Calculated properties

rock-salt zirconium carbide(001) slab, 14.0 Å thick film by rVV10 → work function Φ 4.2 eV; vs lab value: ZrC (Fm-3m): work function = 3.8 eV
ordered Hf0.5Zr0.5H2(010) slab (C2/m), 3.5 Å thick film by LDA → work function Φ 3.2 eV
TiPtSe2Te2 (Cm), 2D sheet, thickness of 2 layers by LDA (remark: doubtful) → work function Φ 5.0 eV
CrB-type calcium monosilicide(001) slab, 5.8 Å thick film by PBEsol → work function Φ 3.5 eV